rSCAN gives cubic perovskite strontium hafnium oxide (at 8 GPa) a lowest zone-center optical phonon frequency (negative if imaginary) of 64.88 cm⁻¹. PET-OMat-S (machine-learned potential) gives WGeSi in I4mm a lowest zone-center optical phonon frequency (negative if imaginary) of 173.3 cm⁻¹.